Calculated properties

Compound, Symmetry, System, Theory, Remark, Principal component of A(¹⁷⁷Hf) with the smallest absolute value [MHz], Principal component of A(¹⁷⁷Hf) with the second-largest magnitude [MHz], Principal component of A(¹⁷⁷Hf) with the largest absolute value [MHz]
monoclinic hafnium dioxide, P21/c, "nearest-neighbor Ba_Hf–v_O pair, charge +1, spin 1/2, on the O site with 3 Hf at a mean 2.08 Å, about C1 symmetry, nucleus: Hf with 7 O at 2.02 to 2.32 Å, 4.81 Å from the atom with the most spin", HSE06 hybrid DFT, this charge is never the stable one; the isotropic part lacks core polarization, -0.65, -0.76, -0.81